crystal & symmetry & system & functional & remark & result \\
\hline
AlSnS2 & R-3m & - & MACE-MPA-0 (machine-learned potential) & - & elastic stiffness c44 3.69 GPa; polycrystalline Poisson's ratio ν (Hill average) 0.340 \\
Ti2Mo2S7Te & P3m1 & point defect Bi_{Ti} (3-fold site), 1 in 8 & DFT-r2SCAN & doubtful: it includes the strain energy of another functional's geometry & substitutional energy 4.59 eV \\